When trigonal CsLiAg4Bi2 [No. 156] is calculated with DFT-r2SCAN, the density is 7.159 g/cm³, the ⟨dNN⟩ is 2.961 Å, the a-axis length is 4.849 Å, the lattice parameter c is 11.27 Å and the average first-shell bond length around the Ag site is 3.039 Å.